Simulation summary

Compound & System & Theory & Remark & Energy change on segregation from the lowest-energy site in bulk Ir (negative if energetically favourable) [eV] \\
\hline
diffusion of hydrogen along the Σ3 (112)[1-10] symmetrical tilt grain boundary in face-centered cubic iridium & - & PBEsol & the same calculation in r2SCAN missed its lab check & -0.63 \\
Ge diffusion along the coincidence interface of Ir(111) with O-terminated α-quartz SiO$_{2}$(0001) & surface cell ratio 13:4, misorientation 13.9°, ε1 = -0.4% and ε2 = -0.4% in SiO$_{2}$ & PBEsol & the same calculation in r2SCAN missed its lab check; an idealized interface; metastable, as the host can rebuild around the defect & -1.75 \\